First-principles data

When the complex formed by N replacing O and Ga replacing Mg in cubic MgO (magnesium oxide) (Fm-3m, No. 225) (charge -1, spin 1/2, about C4v symmetry, nucleus: Mg with 1 N at 2.08 Å and 5 O at 2.12 to 2.13 Å, 3.98 Å from the atom with the most spin) is calculated with r²SCAN on HSE06 geometries (remark: this charge is never the stable one; the isotropic part lacks core polarization), the A_iso(²⁵Mg) is -8.24 MHz and the b(²⁵Mg) = (A∥ − a)/2 is -0.34 MHz.